Computed values

1. layered hexagonal (held flat) AlN with Mg on 25% of the cation sites and Hf on 25% of the cation sites, with the dopants confined to every second basal plane, variable-cell relaxation to zero stress, Al24Mg12Hf12N48 supercell: r²SCAN (remark: not checked against measurements) total energy relative to the wurtzite structure 58.8 meV per formula unit
2. layered hexagonal phase of ZnO with a manganese cation fraction of 16.7%, constrained to stay flat, stress-free, Zn40Mn8O48 SQS supercell, one configuration: GGA-PBEsol (remark: not checked against measurements; a structure has almost no gap, so the k-mesh may be too coarse; sensitive to the k-mesh or electronic state) total energy relative to the wurtzite structure 105.1 meV per formula unit
3. ZB Al0.75Sc0.25N containing 4.17% zinc and 4.17% silicon (cation basis), stress-free, Al32Sc12Si2Zn2N48 SQS supercell, one configuration: LDA (remark: not checked against measurements) total energy relative to the wurtzite structure 97.2 meV per formula unit
4. rock-salt AlN co-doped with 4.17 at.% Be and 4.17 at.% Ti (cation basis), stress-free, Al44Be2Ti2N48 SQS supercell, one configuration: r²SCAN (remark: the same calculation in r2SCAN+rVV10 missed its lab check) total energy relative to the wurtzite structure 328.5 meV per formula unit
5. B1-phase ZnO with Si occupying 4.17% of the cation sites and 4.17% of the cation sites vacant for charge compensation, stress-free, Zn44Si2O48 SQS supercell, one configuration: LDA (remark: the same calculation in r2SCAN+rVV10 missed its lab check) total energy relative to the wurtzite structure 156.6 meV per formula unit
6. Al0.67Sc0.33N in the zinc blende structure with hafnium occupying 4.17% of the cation sites and carbon 4.17% of the anion sites, stress-free, Al30Sc16Hf2C2N46 SQS supercell, one configuration: HSE06 on r2SCAN+rVV10 geometries (remark: not checked against measurements) total energy relative to the wurtzite structure 130.9 meV per formula unit
7. calcium-substituted bulk GaN in the graphite-like hexagonal phase (sheets held planar, 18.8% of cations substituted, compensated by removing 6.25% of the nitrogen), stress-free, Ga39Ca9N45 SQS supercell, one configuration: HSE06 on r2SCAN+rVV10 geometries (remark: not checked against measurements) total energy relative to the wurtzite structure 303.4 meV per formula unit
8. calcium and niobium co-doped GaN, hexagonal BN-like polymorph with planarity enforced, 33.3% and 16.7% of cation sites respectively, stress-free, Ga24Ca16Nb8N48 SQS supercell, one configuration: HSE06 on r2SCAN+rVV10 geometries (remark: not checked against measurements) total energy relative to the wurtzite structure 132.1 meV per formula unit
9. strontium and hafnium co-doped AlN, hexagonal BN-like polymorph with planarity enforced, 12.5% and 12.5% of cation sites respectively, stress-free, Al36Sr6Hf6N48 SQS supercell, one configuration: r2SCAN+rVV10 (remark: not checked against measurements) total energy relative to the wurtzite structure 205.6 meV per formula unit
10. layered hexagonal phase of BeO with a magnesium cation fraction of 50%, constrained to stay flat, stress-free, Be24Mg24O48 SQS supercell, one configuration: LDA (remark: not checked against measurements) total energy relative to the wurtzite structure 155.5 meV per formula unit
11. sphalerite-type AlN with 6.25% Ca occupancy of the cation sites and a compensating vacancy fraction of 2.08% on the N sites, stress-free, Al45Ca3N47 SQS supercell, one configuration: HSE06 on r2SCAN+rVV10 geometries (remark: not checked against measurements) total energy relative to the wurtzite structure 63.5 meV per formula unit
12. zinc blende Zn0.67Mg0.33O with S on 4.17% of the anion sites, stress-free, one quasi-random Zn32Mg16O46S2 cell: r²SCAN (remark: not checked against measurements) total energy relative to the wurtzite structure 25.6 meV per formula unit
13. magnesium and tungsten co-doped GaN, hexagonal BN-like polymorph with planarity enforced, 25% and 8.33% of cation sites respectively, stress-free, Ga32Mg12W4N48 SQS supercell, one configuration: r2SCAN+rVV10 (remark: not checked against measurements) total energy relative to the wurtzite structure 257.8 meV per formula unit
14. layered hexagonal (held flat) GaN with Be on 4.17% of the cation sites and Sn on 4.17% of the cation sites, stress-free, one quasi-random Ga44Be2Sn2N48 cell: LDA (remark: not checked against measurements) total energy relative to the wurtzite structure 463.0 meV per formula unit
15. rock-salt AlN co-doped with 8.33 at.% Sr and 8.33 at.% Zr (cation basis), stress-free, Al40Sr4Zr4N48 SQS supercell, one configuration: GGA-PBEsol (remark: the same calculation in r2SCAN+rVV10 missed its lab check) total energy relative to the wurtzite structure 287.9 meV per formula unit
16. ZB GaN containing 8.33% calcium and 8.33% tin (cation basis), stress-free, Ga40Ca4Sn4N48 SQS supercell, one configuration: HSE06 on r2SCAN+rVV10 geometries (remark: not checked against measurements) total energy relative to the wurtzite structure 18.9 meV per formula unit